Calculations on a Si dangling bond (backed by two Si and one Ge, a centre of the Pb family) near the interface of SiO2 on Si0.5Ge0.5(001) strained to Si (0.9 Å into the Si0.5Ge0.5 from interface 1, total charge 0, reaction: Si• + HCl → Si-Cl + H) with HISS (remark: one path at one site in one model; a route with other bond changes is lower; the released atom ends up bonded, not free; not checked against measurements) yield a transition-state energy, ETS, with the bare neutral dangling bond and HCl in the gas phase as the energy zero of 1.28 eV. With HSE, we obtain for a Si atom (bonded to 1 H at 1.47 Å, 2 Si at 2.34 to 2.35 Å and 1 Ge at 2.39 Å; bonded to the added H; 1.5 Å into the Si0.75Ge0.25 from the Si0.75Ge0.25/SiO2 interface at the channel's upper face) at a Si vacancy with added 4 H (charge 0; 3.0 Å into the Si0.75Ge0.25 from the Si0.75Ge0.25/SiO2 interface at the channel's upper face) in a stack of Si0.75Ge0.25(001) channel strained to Si with HfO2/SiO2 as gate dielectric (remark: one small model of the interface; the alloy is an ordered stand-in) a ground-state intrinsic atomic orbital (IAO) charge on the silicon atom of -0.05 e. With HSE, we obtain for a zinc vacancy (VZn) in cubic zinc selenide (net spin 1 μB at charge -1 and 0 μB at charge -2) (remark: such values missed their lab check) an effective vibrational quantum ħΩ at charge -1 along the generalized coordinate Q between charge states -1 and -2 of 11 meV, a Franck–Condon shift dFC in charge state -2, from the geometry of charge state -1 of 0.32 eV, a HR factor, q = -2, starting at the q = -1 geometry of 22, an effective vibrational quantum ħΩ at charge -2 along the generalized coordinate Q between charge states -1 and -2 of 13 meV and a full width at half maximum of the emission band at 0 K for electron capture at charge -1 of 0.18 eV. Calculations on substitutional nickel on the magnesium site (NiMg) in cubic MgO (magnesium oxide) (Fm-3m, No. 225) (net spin 0 μB at charge +2 and 1 μB at charge +1) with HSE (remark: such values missed their lab check) yield a Franck–Condon shift dFC in charge state +2, from the geometry of charge state +1 of 1.31 eV, a HR factor, q = +2, starting at the q = +1 geometry of 19, an effective vibrational quantum ħΩ at charge +2 along the generalized coordinate Q between charge states +2 and +1 of 62 meV, a Franck–Condon shift dFC in charge state +1, from the geometry of charge state +2 of 1.43 eV, a HR factor, q = +1, starting at the q = +2 geometry of 22 and an effective vibrational quantum ħΩ at charge +1 along the generalized coordinate Q between charge states +2 and +1 of 60 meV.